Calculated properties

compound & case & theory & remark & E(strained) − E(stress-free) [meV per formula unit] & mean in-plane stress (positive for tension) [GPa] \\
\hline
TiO$_{2}$ in the rutile structure with Al on 1 of the Ti sites and F on 1 of the O sites in 8 formula units & film orientation: (001), biaxial strain: -2%, space group: Cm, configuration: lowest in energy found & DFT-PBEsol & not checked against measurements & 26.0 & -7.0 \\
perovskite NaTaO3 & (001) film at -2% biaxial strain, space group Pnma & r2SCAN+rVV10 & not checked against measurements & 50.9 & -7.1 \\